Simulation summary

MgCdSn2P4 (I-42m)
functional: derived from G₀W₀@r2SCAN (with r2SCAN's spin-orbit coupling added)
computed absolute offset from 1.7 eV of the G₀W₀ energy gap Eg including spin-orbit interaction: 0.51 eV